Within DFT (r2SCAN), Pd₅Al₂Ge (No. 55) is found to have an absorption of a small sphere in water (400 to 700 nm) of 22 μm²/μm³ and an absorption of a small sphere in water (700 to 1350 nm) of 6.1 μm²/μm³.
MgZr₄Rh₅ (No. 123) was studied in DFT (r2SCAN), where its absorption of a small sphere in water (400 to 700 nm) equals 16 μm²/μm³ and its absorption of a small sphere in water (700 to 1350 nm) equals 6.5 μm²/μm³.
Within DFT (r2SCAN), Pd₇SnAs₂ (No. 139) is found to have an absorption of a small sphere in water (400 to 700 nm) of 22 μm²/μm³ and an absorption of a small sphere in water (700 to 1350 nm) of 4.7 μm²/μm³.
Within DFT (r2SCAN), Rh₂BiSb (No. 187) is found to have an absorption of a small sphere in water (400 to 700 nm) of 21 μm²/μm³ and an absorption of a small sphere in water (700 to 1350 nm) of 5.3 μm²/μm³.
MoRhPt₂ (No. 119) was studied in DFT (r2SCAN), where its absorption of a small sphere in water (400 to 700 nm) equals 6.2 μm²/μm³ and its absorption of a small sphere in water (700 to 1350 nm) equals 2.5 μm²/μm³.
CeCo4B (P6/mmm) was studied in DFT (r2SCAN), where its absorption of a small sphere in water (400 to 700 nm) equals 12 μm²/μm³ and its absorption of a small sphere in water (700 to 1350 nm) equals 3.8 μm²/μm³.
Mg3In4Al (I4/mmm) was studied in DFT (r2SCAN), where its absorption of a small sphere in water (400 to 700 nm) equals 4.4 μm²/μm³ and its absorption of a small sphere in water (700 to 1350 nm) equals 1.4 μm²/μm³.
NpOS (No. 129) was studied in DFT (r2SCAN), where its absorption of a small sphere in water (400 to 700 nm) equals 10 μm²/μm³ and its absorption of a small sphere in water (700 to 1350 nm) equals 3.8 μm²/μm³.
Within DFT (r2SCAN), SrAu₂Si₂ (No. 139) is found to have an absorption of a small sphere in water (400 to 700 nm) of 22 μm²/μm³ and an absorption of a small sphere in water (700 to 1350 nm) of 5.9 μm²/μm³.
Within DFT (r2SCAN), Mg₅RhPt₄ (No. 123) is found to have an absorption of a small sphere in water (400 to 700 nm) of 21 μm²/μm³ and an absorption of a small sphere in water (700 to 1350 nm) of 3.6 μm²/μm³.
ZrMnPt₆ (No. 123) was studied in DFT (r2SCAN), where its absorption of a small sphere in water (400 to 700 nm) equals 8.5 μm²/μm³ and its absorption of a small sphere in water (700 to 1350 nm) equals 3.8 μm²/μm³.
NiPdAg (P4/nmm) was studied in DFT (r2SCAN), where its absorption of a small sphere in water (400 to 700 nm) equals 19 μm²/μm³ and its absorption of a small sphere in water (700 to 1350 nm) equals 3.7 μm²/μm³.
MgRu₃B₄ (No. 63) was studied in DFT (r2SCAN), where its absorption of a small sphere in water (400 to 700 nm) equals 9.9 μm²/μm³ and its absorption of a small sphere in water (700 to 1350 nm) equals 5.5 μm²/μm³.
ScCuZn (No. 38) was studied in DFT (r2SCAN), where its absorption of a small sphere in water (400 to 700 nm) equals 24 μm²/μm³ and its absorption of a small sphere in water (700 to 1350 nm) equals 4.7 μm²/μm³.
Ca₅Au₅Zn₂ (No. 12) was studied in DFT (r2SCAN), where its absorption of a small sphere in water (400 to 700 nm) equals 32 μm²/μm³ and its absorption of a small sphere in water (700 to 1350 nm) equals 5.1 μm²/μm³.
Within DFT (r2SCAN), Nb2AuAl3 (P63/mmc) is found to have an absorption of a small sphere in water (400 to 700 nm) of 12 μm²/μm³ and an absorption of a small sphere in water (700 to 1350 nm) of 4.4 μm²/μm³.
Within DFT (r2SCAN), SrHfZr2N4 (R3m) is found to have an absorption of a small sphere in water (400 to 700 nm) of 34 μm²/μm³ and an absorption of a small sphere in water (700 to 1350 nm) of 7.7 μm²/μm³.
TaNbMo2 (F-43m) was studied in DFT (r2SCAN), where its absorption of a small sphere in water (400 to 700 nm) equals 10 μm²/μm³ and its absorption of a small sphere in water (700 to 1350 nm) equals 4.0 μm²/μm³.
AcSbS (No. 129) was studied in r2SCAN+rVV10, where its absorption of a small sphere in water (400 to 700 nm) equals 30 μm²/μm³ and its absorption of a small sphere in water (700 to 1350 nm) equals 4.6 μm²/μm³.
La₄As₃S (No. 65) was studied in r2SCAN+rVV10, where its absorption of a small sphere in water (400 to 700 nm) equals 9.9 μm²/μm³ and its absorption of a small sphere in water (700 to 1350 nm) equals 7.4 μm²/μm³.
Within DFT (r2SCAN), CaYB₁₂ (No. 123) is found to have an absorption of a small sphere in water (400 to 700 nm) of 4.1 μm²/μm³ and an absorption of a small sphere in water (700 to 1350 nm) of 21 μm²/μm³.
Within DFT (r2SCAN), Bi₂ZrF₁₁ (No. 72) is found to have an absorption of a small sphere in water (400 to 700 nm) of 3.7 μm²/μm³ and an absorption of a small sphere in water (700 to 1350 nm) of 15 μm²/μm³.
CaPt₂Ga₅ (No. 71) was studied in DFT (r2SCAN), where its absorption of a small sphere in water (400 to 700 nm) equals 15 μm²/μm³ and its absorption of a small sphere in water (700 to 1350 nm) equals 4.2 μm²/μm³.
Zr₃Ru₂Cu (No. 123) was studied in DFT (r2SCAN), where its absorption of a small sphere in water (400 to 700 nm) equals 14 μm²/μm³ and its absorption of a small sphere in water (700 to 1350 nm) equals 4.3 μm²/μm³.